Relaxed structures from a DFT study of one HF molecule in amorphous GeO2

They can include metastable forms, forms that only their symmetry keeps from distorting, and reference structures, such as a clean host or a free molecule. Many lattices were held, and may come from another functional. Learned potentials proposed many of the starting structures, and made any amorphous part.

A cell of the film with one added HF (1 F, 36 Ge, 1 H and 72 O atoms), relaxed in r2SCAN+rVV10:
110
Lattice="11.8712 0.3366 -0.1429 0.3368 11.5012 -0.1644 -0.1429 -0.1642 11.8324" pbc="T T T"
Ge 5.849 9.529 -0.187
O 2.388 9.71 -0.152
O 8.349 4.363 -0.143
O 10.641 2.692 0.15
O 5.724 3.482 0.086
Ge 3.178 8.197 0.2
O 3.247 2.28 0.502
O 7.391 9.386 0.584
Ge 8.985 5.78 0.714
O 4.803 8.505 0.763
Ge 11.961 11.288 0.943
O 7.951 1.906 1.048
O 1.022 0.635 1.329
Ge 6.555 2.874 1.467
O 1.1 3.522 1.499
Ge 11.248 3.634 1.504
O 2.464 7.313 1.517
O 10.375 11.67 1.549
O 7.721 6.588 1.614
Ge 2.015 2.01 1.71
O 10.296 5.115 1.756
O 4.852 5.787 2.007
O 9.525 8.849 2.13
O 0.397 9.584 2.167
Ge 8.616 0.908 2.336
Ge 7.92 9.519 2.254
O 5.447 1.858 2.353
O 7.149 4.096 2.58
Ge 6.513 5.71 2.612
O 7.791 11.214 2.614
Ge 3.557 6.743 2.767
O 11.237 2.591 2.916
Ge 11.001 9.197 3.011
H 11.134 5.527 3.222
O 2.791 1.708 3.258
O 11.498 7.547 3.341
O 4.332 8.084 3.598
Ge 4.415 2.213 3.709
F 11.877 5.158 3.718
O 2.355 5.882 3.73
O 7.055 8.995 3.671
O 8.774 1.756 3.862
O 4.353 3.932 4.143
O 6.563 6.344 4.24
Ge 10.244 2.587 4.334
Ge 5.882 7.972 4.416
Ge 1.017 6.772 4.457
O 10.57 10.118 4.463
O 1.705 8.398 4.769
O 9.744 4.183 4.888
O 5.1 1.437 5.138
O 11.054 1.714 5.621
O 7.006 3.631 5.593
Ge 3.795 4.449 5.734
O 4.008 6.18 5.791
O 2.107 4.087 5.967
O 0.39 6.305 6.053
O 5.617 8.402 6.096
Ge 8.566 4.138 6.191
Ge 10.454 9.866 6.204
Ge 5.889 2.483 6.331
O 2.412 10.731 6.336
Ge 1.775 9.102 6.356
O 9.37 8.507 6.542
O 8.437 5.752 6.824
Ge 4.407 7.426 6.948
O 12.033 9.561 6.906
O 9.814 11.348 6.939
O 4.643 3.551 6.985
Ge 1.09 5.031 7.029
Ge 10.168 1.473 7.136
O 9.017 2.816 7.292
O 2.939 8.269 7.421
O 6.627 1.429 7.51
Ge 9.117 7.153 7.628
O 2.07 1.648 7.725
O 0.058 3.81 7.736
Ge 2.468 -0.037 8.045
O 2.031 5.806 8.298
O 5.188 6.614 8.271
O 4.426 10.923 8.346
O 11.253 1.612 8.506
O 10.591 6.779 8.515
Ge 0.729 2.403 8.586
O 7.957 7.509 8.887
Ge 7.058 1.914 9.15
O 6.481 3.582 9.27
O 1.785 11.041 9.269
Ge 6.337 7.203 9.447
O 0.802 8.31 9.496
Ge 1.593 6.743 9.708
O 3.949 1.716 9.778
O 8.685 1.908 9.833
O 10.26 4.298 9.797
Ge 4.736 0.171 9.979
O 6.444 0.537 10.039
O 5.832 8.778 9.998
Ge 10.663 5.983 10.088
O 1.307 2.857 10.186
Ge 1.141 9.817 10.326
O 3.756 4.359 10.363
Ge 5.52 4.37 10.522
O 3.087 7.061 10.568
Ge 2.981 2.811 10.734
O 0.469 5.811 10.707
O 6.208 5.98 10.717
Ge 9.363 3.172 10.807
O 11.605 10.734 11.065
O 9.623 6.652 11.359
O 4.871 10.888 11.376

A cell of the film with one added HF (1 F, 36 Ge, 1 H and 72 O atoms), relaxed in r2SCAN+rVV10:
110
Lattice="11.8712 0.3366 -0.1429 0.3368 11.5012 -0.1644 -0.1429 -0.1642 11.8324" pbc="T T T"
Ge 5.874 9.556 -0.132
O 2.427 9.673 -0.103
O 5.571 3.446 0.204
Ge 3.24 8.156 0.2
O 3.159 1.882 0.477
O 10.586 2.816 0.469
Ge 8.877 5.74 0.738
O 7.359 9.807 0.724
O 4.863 8.463 0.792
Ge 11.946 11.222 0.937
O 7.807 1.822 1.005
O 1.194 3.401 1.249
O 10.28 11.594 1.263
Ge 6.498 2.855 1.535
F 0.274 5.644 1.537
O 7.535 6.618 1.454
O 2.44 7.292 1.478
Ge 11.376 4.009 1.591
Ge 1.959 1.899 1.765
O 0.899 0.51 1.866
O 12.084 9.742 1.916
O 9.95 5.043 1.951
O 4.748 5.728 2.013
H 11.8 6.615 2.112
Ge 8.748 1.014 2.25
O 9.311 8.708 2.358
Ge 7.868 9.72 2.401
O 5.463 1.822 2.493
O 7.077 4.134 2.59
Ge 6.433 5.748 2.553
Ge 3.448 6.658 2.759
Ge 10.897 9.06 3.007
O 8.174 11.332 2.99
O 11.723 3.326 3.202
O 2.771 1.782 3.326
O 11.543 7.397 3.25
O 9.124 2.182 3.47
O 4.141 8.017 3.625
O 6.657 9.293 3.569
O 2.223 5.788 3.707
Ge 4.39 2.239 3.799
O 6.547 6.498 4.135
O 4.386 3.968 4.215
Ge 10.486 2.857 4.317
Ge 5.739 8.057 4.347
Ge 1.003 6.735 4.534
O 10.684 9.916 4.523
O 1.622 8.345 4.861
O 9.881 4.315 5.09
O 5.014 1.478 5.271
O 11.056 1.707 5.523
O 7.117 3.493 5.559
Ge 3.838 4.466 5.814
O 3.888 6.214 5.827
O 2.17 4.014 6.047
O 0.252 6.041 5.956
O 5.532 8.451 6.045
Ge 8.606 4.09 6.263
Ge 10.435 9.76 6.262
O 2.36 10.721 6.314
Ge 5.932 2.489 6.403
Ge 1.734 9.098 6.434
O 9.334 8.425 6.63
O 9.802 11.306 6.835
O 8.318 5.669 6.949
Ge 10.199 1.417 7.044
Ge 4.384 7.464 6.951
O 12.002 9.465 7.005
O 4.788 3.674 7.058
Ge 1.084 4.934 7.056
O 9.083 2.759 7.346
O 2.94 8.321 7.481
O 6.671 1.437 7.584
O 2.141 1.628 7.712
Ge 9.076 7.056 7.713
O 0.078 3.721 7.797
Ge 2.892 11.445 7.827
O 1.987 5.879 8.228
O 5.194 6.655 8.249
O 4.527 10.926 8.25
O 11.324 1.433 8.387
Ge 0.751 2.279 8.588
O 10.572 6.659 8.553
O 7.957 7.392 9.011
Ge 7.104 1.872 9.247
O 1.938 10.97 9.245
O 6.426 3.497 9.383
Ge 6.304 7.132 9.508
O 0.791 8.287 9.582
Ge 1.597 6.718 9.718
O 3.976 1.675 9.791
Ge 4.762 0.126 9.948
O 10.317 4.182 9.934
O 8.722 1.876 9.957
O 6.474 0.458 10.071
Ge 10.678 5.883 10.143
O 5.932 8.732 10.091
O 1.259 2.646 10.22
Ge 1.247 9.804 10.33
O 3.625 4.231 10.454
O 3.115 7.046 10.544
Ge 5.401 4.27 10.589
O 0.509 5.72 10.668
O 6.032 5.907 10.741
Ge 2.92 2.635 10.814
Ge 9.367 3.127 10.989
O 11.762 10.875 11.021
O 4.789 10.816 11.307
O 9.662 6.566 11.426
O 8.102 4.189 11.652

A cell of the film (36 Ge and 72 O atoms), relaxed in r2SCAN+rVV10:
108
Lattice="11.8712 0.3366 -0.1429 0.3368 11.5012 -0.1644 -0.1429 -0.1642 11.8324" pbc="T T T"
Ge 5.817 9.553 -0.159
O 8.326 4.337 -0.113
O 2.354 9.642 -0.08
O 5.705 3.447 0.106
Ge 3.186 8.127 0.176
O 10.582 2.675 0.352
O 3.245 2.194 0.499
Ge 8.966 5.791 0.694
O 7.341 9.687 0.65
O 4.809 8.453 0.754
O 7.885 1.804 1.039
Ge 12.01 11.266 1.002
O 1.139 3.547 1.376
O 2.44 7.147 1.406
Ge 6.556 2.856 1.485
Ge 11.291 3.775 1.549
O 7.652 6.599 1.53
O 1.076 0.578 1.562
Ge 2.014 2.033 1.732
O 10.322 5.228 1.701
O 10.48 11.733 1.681
O 4.809 5.68 1.974
O 0.332 9.459 2.116
O 9.405 8.794 2.215
Ge 7.869 9.627 2.322
Ge 8.689 0.974 2.367
O 5.461 1.872 2.426
O 7.158 4.109 2.562
Ge 6.485 5.712 2.56
Ge 3.46 6.572 2.71
O 8.013 11.261 2.905
Ge 10.945 9.107 3.002
O 11.51 2.973 3.103
O 2.785 1.847 3.302
O 11.475 7.461 3.32
O 6.711 9.141 3.516
O 4.154 7.946 3.552
O 8.889 2.062 3.714
O 2.21 5.76 3.677
Ge 4.42 2.281 3.759
O 4.401 4 4.209
O 6.531 6.414 4.164
Ge 5.725 7.983 4.326
Ge 10.363 2.726 4.372
Ge 0.981 6.754 4.46
O 10.616 10.036 4.476
O 1.701 8.323 4.848
O 9.877 4.268 5.069
O 5.053 1.492 5.208
O 11.048 1.676 5.602
O 7.094 3.553 5.58
Ge 3.824 4.462 5.812
O 3.865 6.208 5.835
O 0.263 6.038 5.903
O 5.496 8.441 6.005
O 2.165 3.988 6.053
Ge 10.43 9.79 6.207
Ge 8.604 4.109 6.266
Ge 5.928 2.496 6.378
Ge 1.73 9.07 6.42
O 2.302 10.719 6.362
O 9.333 8.44 6.53
O 8.331 5.689 6.944
Ge 4.369 7.461 6.949
O 11.98 9.41 6.943
O 9.819 11.296 6.916
Ge 1.064 4.946 7.013
Ge 10.181 1.418 7.124
O 4.757 3.641 7.051
O 9.048 2.766 7.351
O 2.934 8.32 7.495
O 6.644 1.419 7.551
O 2.091 1.622 7.748
Ge 9.082 7.11 7.651
O 0.051 3.742 7.771
Ge 2.81 11.435 7.883
O 1.935 5.882 8.22
O 5.212 6.655 8.233
O 4.451 10.926 8.298
O 11.285 1.507 8.486
O 10.567 6.679 8.496
Ge 0.73 2.338 8.611
O 7.945 7.553 8.899
Ge 7.084 1.874 9.202
O 6.508 3.542 9.313
O 1.861 11.009 9.323
Ge 6.332 7.202 9.456
O 0.729 8.329 9.556
Ge 1.543 6.762 9.681
O 3.983 1.718 9.774
O 8.702 1.861 9.919
O 10.327 4.204 9.915
Ge 4.729 0.152 9.961
O 5.857 8.771 10.044
O 6.444 0.484 10.06
Ge 10.655 5.922 10.091
O 1.307 2.792 10.208
O 3.745 4.331 10.381
Ge 1.153 9.818 10.377
Ge 5.514 4.332 10.534
O 3.073 7.083 10.482
O 0.464 5.791 10.688
O 6.18 5.955 10.697
Ge 2.985 2.771 10.75
Ge 9.369 3.116 10.919
O 11.653 10.836 11.103
O 9.553 6.637 11.279
O 4.77 10.858 11.334

A cell of the film with one added HF (1 F, 36 Ge, 1 H and 72 O atoms), relaxed in r2SCAN+rVV10:
110
Lattice="11.8669 0.0564 -0.0506 0.0564 12.0589 -0.1648 -0.0507 -0.1647 12.2293" pbc="T T T"
F 10.955 11.753 -0.078
Ge 1.84 4.714 -0.003
Ge 8.565 6.626 -0.031
O 1.722 0.532 0.12
Ge 7.882 3.444 0.243
Ge 11.678 7.197 0.195
O 7.664 5.164 0.273
O 10.171 6.355 0.568
O 4.915 7.223 0.594
Ge 6.126 8.48 0.766
O 0.965 5.921 0.9
O 7.764 7.886 0.903
O 2.235 3.394 1.087
Ge 11.407 9.872 1.234
O 3.668 11.257 1.518
Ge 2.054 11.957 1.567
O 7.555 2.83 1.839
O 11.788 8.126 1.921
O 0.869 10.733 1.946
O 9.976 10.295 2.106
O 5.813 9.423 2.203
Ge 2.53 2.864 2.712
Ge 4.349 10.2 2.752
O 1.958 1.201 2.9
O 4.266 2.991 2.967
O 3.048 9.061 3.03
O 9.107 0.715 3.087
Ge 8.039 2.071 3.322
Ge 11.223 7.51 3.518
O 9.493 7.724 3.632
Ge 9.594 11.214 3.552
O 11.579 5.82 3.793
O 2.49 6.471 3.785
O 1.655 3.687 3.988
O 6.548 1.576 4.101
O 4.876 11.154 4.104
O 8.249 10.315 4.247
O 8.925 3.204 4.342
Ge 2.256 8.145 4.27
Ge 5.126 2.558 4.429
Ge 1.318 5.326 4.436
O 0.503 8.428 4.513
O 10.865 11.218 4.784
Ge 8.675 8.719 4.854
O 5.592 4.044 5.245
O 4.037 1.613 5.438
O 7.162 8.067 5.422
Ge 4.057 11.929 5.443
O 2.465 11.24 5.682
O 2.853 8.457 5.883
Ge 9.2 2.966 6.051
O 9.952 8.815 6.066
O 1.43 5.45 6.168
Ge 10.847 10.315 6.323
O 10.403 4.143 6.522
O 9.847 1.433 6.623
Ge 6.518 4.223 6.735
O 7.587 5.625 6.714
Ge 2.229 9.85 6.777
O 7.663 2.921 6.924
O 4.823 11.446 6.912
Ge 6.956 7.251 6.963
O 0.529 10.021 7.103
O 7.406 0.036 7.218
O 5.234 7.034 7.286
O 10.031 11.071 7.687
Ge 8.996 0.442 7.805
Ge 1.464 6.077 7.788
Ge 6.046 11.835 8.046
Ge 11.141 3.991 8.107
O 5.434 4.287 8.101
O 7.79 8.186 8.164
O 3.201 9.791 8.227
O 0.518 2.69 8.306
O 1.26 7.748 8.258
O -0.006 5.462 8.517
O 2.964 5.534 8.505
Ge 4.68 5.834 8.468
O 10.479 8.418 8.946
O 6.181 10.415 9.053
O 5.563 1.143 9.237
O 9.906 3.629 9.315
O 8.772 1.042 9.456
Ge 8.855 8.263 9.547
Ge 0.209 8.165 9.666
O 2.322 1.232 9.819
Ge 2.76 9.551 9.898
Ge 0.923 2.254 9.963
O 5.255 6.367 10.036
O 1.015 9.684 10.111
Ge 9.816 2.176 10.303
O 11.387 1.367 10.505
O 8.566 6.801 10.477
O 8.505 9.703 10.501
O 3.085 8.048 10.741
Ge 6.889 10.362 10.65
O 3.622 10.859 10.688
O 0.347 6.818 10.792
O 0.942 3.719 10.921
Ge 5.903 1.249 10.96
Ge 3.008 0.409 11.211
O 6.658 2.775 11.281
Ge 4.078 6.715 11.295
O 3.248 5.202 11.53
O 5.866 9.262 11.538
O 6.878 -0.101 11.555
H 11.282 0.09 11.659
O 4.371 1.305 11.825
O 9.371 2.624 11.928
O 11.164 8.808 11.98

A cell of the film with one added HF (1 F, 36 Ge, 1 H and 72 O atoms), relaxed in r2SCAN+rVV10:
110
Lattice="11.8669 0.0564 -0.0506 0.0564 12.0589 -0.1648 -0.0507 -0.1647 12.2293" pbc="T T T"
O 11.237 8.931 -0.132
Ge 1.812 4.681 0.002
Ge 8.551 6.637 -0.007
O 1.676 0.519 0.118
Ge 7.85 3.463 0.195
Ge 11.692 7.148 0.217
O 7.629 5.184 0.281
O 10.152 6.361 0.595
O 4.874 7.315 0.605
F 2.183 8.453 0.651
Ge 6.134 8.521 0.763
O 0.871 5.808 0.945
O 7.753 7.895 0.936
O 2.204 3.343 1.073
Ge 11.445 9.711 1.41
O 3.607 11.207 1.491
H 2.519 8.568 1.561
Ge 2.013 11.958 1.558
O 7.561 2.804 1.784
O 0.774 10.804 2.001
O 11.784 8.023 2.069
O 9.966 10.268 2.114
O 5.796 9.448 2.213
Ge 2.533 2.855 2.702
Ge 4.323 10.211 2.74
O 1.994 1.183 2.915
O 4.269 3.016 2.944
O 9.067 0.674 3.047
O 3.009 9.015 2.978
Ge 8.039 2.064 3.275
Ge 9.56 11.194 3.554
Ge 11.183 7.454 3.671
O 9.454 7.679 3.72
O 2.448 6.496 3.769
O 1.663 3.681 3.982
O 11.566 5.783 3.99
O 6.546 1.59 4.067
O 4.791 11.164 4.101
O 8.211 10.297 4.246
O 8.964 3.181 4.276
Ge 2.225 8.149 4.309
Ge 5.141 2.594 4.401
Ge 1.356 5.304 4.49
O 0.481 8.42 4.608
O 10.83 11.204 4.784
Ge 8.621 8.718 4.905
O 5.633 4.082 5.196
O 4.053 1.669 5.431
Ge 4.018 11.992 5.44
O 7.1 8.107 5.491
O 2.401 11.367 5.694
O 2.907 8.605 5.842
Ge 9.243 2.964 5.99
O 9.919 8.826 6.095
O 1.689 5.457 6.191
Ge 10.808 10.331 6.342
O 10.47 4.129 6.432
O 9.854 1.429 6.591
Ge 6.546 4.242 6.699
O 7.587 5.663 6.721
Ge 2.199 9.956 6.763
O 7.703 2.948 6.853
O 4.834 11.448 6.859
Ge 6.933 7.27 7.032
O 0.496 10.01 7.099
O 7.385 0.072 7.193
O 5.234 7.033 7.439
O 9.991 11.094 7.696
Ge 8.972 0.481 7.789
Ge 1.555 6.04 7.827
Ge 11.174 4.006 8.038
Ge 6.029 11.85 8.022
O 5.454 4.239 8.056
O 0.604 2.764 8.236
O 1.32 7.723 8.249
O 7.824 8.206 8.188
O 3.133 9.972 8.222
O -0.001 5.5 8.424
O 3.001 5.457 8.616
Ge 4.725 5.757 8.57
O 10.517 8.409 8.973
O 6.189 10.429 9.029
O 5.518 1.14 9.221
O 9.903 3.671 9.209
O 8.727 1.115 9.418
Ge 8.89 8.28 9.57
Ge 0.254 8.095 9.655
O 2.307 1.198 9.798
Ge 0.931 2.262 9.899
Ge 2.787 9.528 9.877
Ge 9.821 2.233 10.232
O 5.336 6.117 10.172
O 1.057 9.577 10.186
O 3.362 7.941 10.313
O 11.37 1.427 10.374
O 8.568 6.831 10.505
O 8.534 9.74 10.494
Ge 6.911 10.391 10.623
O 3.603 10.815 10.743
O 0.356 6.769 10.812
Ge 5.859 1.257 10.945
O 0.993 3.729 10.862
Ge 2.961 0.373 11.204
O 6.588 2.795 11.273
Ge 4.104 6.7 11.301
O 6.878 -0.07 11.525
O 5.905 9.293 11.532
O 3.221 5.248 11.646
O 4.33 1.272 11.817
O 9.348 2.707 11.845

A cell of the film with one added HF (1 F, 36 Ge, 1 H and 72 O atoms), relaxed in r2SCAN+rVV10:
110
Lattice="11.8669 0.0564 -0.0506 0.0564 12.0589 -0.1648 -0.0507 -0.1647 12.2293" pbc="T T T"
O 11.419 9.04 -0.126
Ge 1.837 4.721 -0.038
Ge 8.585 6.636 0.008
O 1.747 0.574 0.113
Ge 7.966 3.422 0.231
Ge 11.717 7.234 0.165
O 7.755 5.143 0.334
O 4.901 7.195 0.571
O 10.192 6.506 0.66
Ge 6.092 8.464 0.781
O 1.003 5.975 0.862
O 7.733 7.881 0.915
O 2.262 3.432 1.073
Ge 11.492 9.786 1.446
O 3.643 11.156 1.476
Ge 2.09 11.979 1.541
O 7.557 2.729 1.776
O 0.778 10.921 2.002
F 10.482 3.851 2.106
O 11.859 8.105 2.076
O 9.982 10.308 2.11
O 5.732 9.315 2.265
Ge 2.575 2.881 2.686
H 10.771 4.52 2.714
Ge 4.281 10.145 2.767
O 2.097 1.2 2.894
O 4.295 3.075 2.985
O 2.902 9.089 3.057
O 9.158 0.741 3.152
Ge 8.06 2.088 3.302
Ge 11.183 7.449 3.604
Ge 9.601 11.218 3.572
O 9.46 7.682 3.679
O 11.55 5.73 3.753
O 2.463 6.445 3.775
O 1.626 3.647 3.95
O 6.561 1.577 4.075
O 4.827 11.118 4.1
O 8.244 10.318 4.242
Ge 2.218 8.102 4.311
Ge 5.147 2.559 4.427
O 8.851 3.259 4.353
Ge 1.317 5.275 4.422
O 0.465 8.273 4.679
O 10.895 11.15 4.774
Ge 8.647 8.728 4.875
O 5.597 4.03 5.28
O 4.047 1.602 5.414
O 7.135 8.086 5.443
Ge 4.049 11.923 5.447
O 2.455 11.244 5.715
O 2.873 8.453 5.888
Ge 9.186 2.96 6.041
O 1.415 5.415 6.145
O 9.918 8.812 6.091
Ge 10.848 10.296 6.34
O 10.419 4.127 6.455
O 9.824 1.408 6.565
O 7.589 5.623 6.715
Ge 6.527 4.214 6.763
Ge 2.238 9.841 6.793
O 4.815 11.457 6.926
O 7.674 2.916 6.959
Ge 6.934 7.238 6.968
O 0.531 9.992 7.11
O 7.402 0.001 7.205
O 5.207 7.006 7.244
O 10.039 11.082 7.683
Ge 8.988 0.442 7.783
Ge 1.449 6.06 7.761
Ge 11.146 4.014 8.049
O 5.444 4.292 8.132
Ge 6.051 11.831 8.055
O 0.63 2.829 8.231
O 1.272 7.737 8.217
O 7.737 8.151 8.207
O 3.216 9.751 8.235
O 11.799 5.58 8.395
O 2.945 5.505 8.475
Ge 4.657 5.832 8.451
O 10.444 8.45 8.923
O 6.186 10.413 9.071
O 5.592 1.146 9.242
O 9.899 3.627 9.226
O 8.758 1.058 9.42
Ge 0.191 8.167 9.589
Ge 8.837 8.238 9.558
O 2.388 1.331 9.803
Ge 0.949 2.307 9.888
Ge 2.731 9.567 9.905
O 5.214 6.44 9.998
O 0.981 9.684 10.046
Ge 9.858 2.173 10.231
O 11.424 1.389 10.307
O 8.615 6.776 10.509
O 8.482 9.653 10.546
O 0.246 6.829 10.734
Ge 6.882 10.362 10.675
O 3.589 10.891 10.662
O 3.028 8.078 10.794
O 0.911 3.743 10.906
Ge 5.946 1.266 10.965
Ge 3.018 0.458 11.188
O 6.702 2.792 11.28
Ge 4.045 6.735 11.275
O 3.233 5.207 11.467
O 6.918 -0.093 11.555
O 5.834 9.31 11.597
O 4.409 1.296 11.829
O 9.429 2.608 11.862

A cell of the film with one added HF (1 F, 36 Ge, 1 H and 72 O atoms), relaxed in r2SCAN+rVV10:
110
Lattice="11.8669 0.0564 -0.0506 0.0564 12.0589 -0.1648 -0.0507 -0.1647 12.2293" pbc="T T T"
O 11.41 8.991 -0.09
Ge 1.879 4.718 -0.045
Ge 8.588 6.624 -0.026
O 1.719 0.517 0.131
Ge 7.848 3.459 0.232
Ge 11.71 7.19 0.186
O 7.652 5.183 0.272
O 10.196 6.369 0.584
O 4.954 7.171 0.565
Ge 6.138 8.443 0.793
O 1.048 5.968 0.856
O 7.792 7.892 0.904
O 2.246 3.4 1.059
Ge 11.492 9.713 1.497
O 3.656 11.112 1.451
Ge 2.09 11.908 1.551
O 7.514 2.855 1.833
O 0.836 10.802 2.042
O 11.783 8.028 2.116
O 10.006 10.386 2.071
O 5.768 9.289 2.277
Ge 2.583 2.826 2.661
Ge 4.305 10.117 2.75
O 2.071 1.155 2.88
O 4.318 2.945 2.923
O 9.149 0.787 3.073
O 2.952 9.042 3.067
Ge 8.038 2.106 3.304
Ge 9.602 11.273 3.536
O 11.612 5.686 3.697
Ge 11.178 7.386 3.717
O 9.495 7.837 3.697
O 2.53 6.412 3.832
O 1.722 3.616 3.967
O 4.826 11.164 4.034
O 6.582 1.58 4.125
O 8.214 10.398 4.167
O 8.898 3.263 4.335
Ge 2.245 8.075 4.325
Ge 5.13 2.532 4.417
Ge 1.343 5.244 4.405
O 0.5 8.276 4.683
O 10.878 11.277 4.766
Ge 8.636 8.844 4.885
O 5.532 4.047 5.216
O 7.129 8.15 5.417
Ge 4.086 11.9 5.436
O 4.077 1.587 5.46
O 2.492 11.249 5.737
F 10.429 6.599 5.93
O 2.909 8.444 5.897
Ge 9.119 2.992 6.045
O 1.359 5.337 6.148
H 10.347 5.635 6.085
O 9.756 9.107 6.202
Ge 10.874 10.449 6.352
O 10.318 4.196 6.54
O 9.824 1.515 6.648
O 7.55 5.63 6.615
Ge 6.457 4.247 6.699
Ge 2.257 9.83 6.787
O 4.952 11.351 6.829
O 7.584 2.926 6.901
Ge 6.932 7.259 6.912
O 0.545 9.948 7.045
O 7.577 11.963 7.123
O 5.206 7.025 7.202
Ge 1.44 6.058 7.73
O 10.298 11.303 7.78
Ge 9.049 0.498 7.875
Ge 6.092 11.768 8.039
Ge 11.116 4.014 8.126
O 5.417 4.322 8.094
O 1.265 7.728 8.214
O 7.719 8.121 8.193
O 3.217 9.77 8.243
O 0.525 2.752 8.262
O 11.819 5.558 8.423
Ge 4.648 5.871 8.423
O 2.941 5.527 8.451
O 10.447 8.446 8.911
O 6.137 10.369 9.086
O 5.593 1.103 9.19
O 9.864 3.679 9.306
O 8.729 1.131 9.489
Ge 8.836 8.234 9.526
Ge 0.184 8.139 9.595
O 2.31 1.255 9.803
Ge 0.911 2.28 9.926
Ge 2.729 9.537 9.907
O 5.228 6.457 9.969
O 0.98 9.653 10.053
Ge 9.82 2.231 10.326
O 11.376 1.438 10.448
O 8.6 6.78 10.48
O 8.484 9.665 10.496
O 0.237 6.809 10.743
Ge 6.875 10.34 10.67
O 3.583 10.854 10.68
O 3.04 8.049 10.793
Ge 5.902 1.234 10.923
O 0.963 3.759 10.876
Ge 2.975 0.409 11.192
O 6.635 2.77 11.268
Ge 4.082 6.726 11.274
O 6.888 -0.103 11.533
O 3.292 5.185 11.48
O 5.852 9.294 11.617
O 4.365 1.287 11.781
O 9.361 2.683 11.946

A cell of the film with one added HF (1 F, 36 Ge, 1 H and 72 O atoms), relaxed in r2SCAN+rVV10:
110
Lattice="11.8669 0.0564 -0.0506 0.0564 12.0589 -0.1648 -0.0507 -0.1647 12.2293" pbc="T T T"
O 11.434 8.993 -0.092
Ge 1.883 4.724 0.019
Ge 8.592 6.614 0
O 1.724 0.534 0.161
Ge 7.883 3.433 0.219
Ge 11.719 7.19 0.171
O 7.694 5.157 0.328
O 10.209 6.384 0.596
O 4.957 7.202 0.637
Ge 6.157 8.463 0.833
O 1.041 5.988 0.892
O 7.801 7.882 0.935
O 2.225 3.404 1.125
Ge 11.497 9.73 1.488
O 3.677 11.166 1.515
Ge 2.095 11.936 1.584
O 7.533 2.744 1.781
O 0.839 10.814 2.045
O 11.787 8.045 2.118
O 9.993 10.348 2.078
O 5.804 9.334 2.308
Ge 2.543 2.849 2.737
Ge 4.323 10.127 2.779
O 2.052 1.166 2.934
O 4.269 3.009 3.023
O 2.975 9.035 3.048
O 9.125 0.74 3.119
Ge 8.015 2.07 3.304
Ge 9.601 11.226 3.557
Ge 11.203 7.447 3.709
O 2.467 6.42 3.779
O 9.482 7.72 3.776
O 1.621 3.632 4.004
O 11.556 5.755 3.969
O 6.537 1.567 4.11
O 4.827 11.098 4.129
O 8.239 10.345 4.236
O 8.843 3.263 4.302
Ge 2.261 8.08 4.311
Ge 5.12 2.542 4.478
Ge 1.337 5.265 4.496
O 0.526 8.335 4.682
O 10.919 11.146 4.729
Ge 8.655 8.786 4.941
O 5.545 4.031 5.307
O 4.058 1.566 5.495
O 7.125 8.154 5.489
Ge 4.091 11.885 5.495
O 2.476 11.232 5.809
O 2.955 8.457 5.873
Ge 9.161 2.973 6
O 1.664 5.391 6.203
O 9.911 8.935 6.156
H 1.237 0.159 6.363
Ge 10.896 10.404 6.354
O 9.719 1.382 6.467
O 10.409 4.106 6.453
F 0.449 0.565 6.735
O 7.554 5.658 6.694
Ge 6.504 4.244 6.77
Ge 2.255 9.753 6.845
O 7.656 2.948 6.931
O 4.868 11.345 6.934
Ge 6.912 7.272 6.991
O 0.544 9.877 7.101
O 7.422 -0.062 7.268
O 5.192 7.024 7.311
O 10.131 11.175 7.731
Ge 8.998 0.471 7.791
Ge 1.499 6.033 7.809
Ge 11.124 4.057 8.054
Ge 6.059 11.775 8.095
O 5.453 4.306 8.165
O 7.745 8.165 8.224
O 0.649 2.936 8.281
O 11.76 5.651 8.305
O 1.335 7.72 8.255
O 3.241 9.714 8.281
Ge 4.669 5.838 8.523
O 2.956 5.507 8.632
O 10.458 8.448 8.944
O 6.161 10.373 9.131
O 5.555 1.104 9.245
O 9.89 3.702 9.253
O 8.75 1.136 9.408
Ge 0.206 8.141 9.594
Ge 8.848 8.245 9.57
O 2.349 1.328 9.841
Ge 0.944 2.355 9.917
Ge 2.744 9.534 9.952
O 5.255 6.438 10.063
O 0.994 9.653 10.074
Ge 9.839 2.239 10.245
O 11.405 1.466 10.348
O 8.595 6.779 10.507
O 8.502 9.663 10.561
O 0.257 6.799 10.735
Ge 6.899 10.358 10.715
O 3.576 10.883 10.69
O 0.957 3.786 10.941
O 3.061 8.063 10.865
Ge 5.9 1.247 10.968
Ge 2.976 0.44 11.217
O 6.637 2.79 11.266
Ge 4.092 6.729 11.348
O 6.918 -0.077 11.558
O 3.317 5.187 11.587
O 5.866 9.319 11.662
O 4.375 1.28 11.846
O 9.38 2.67 11.875
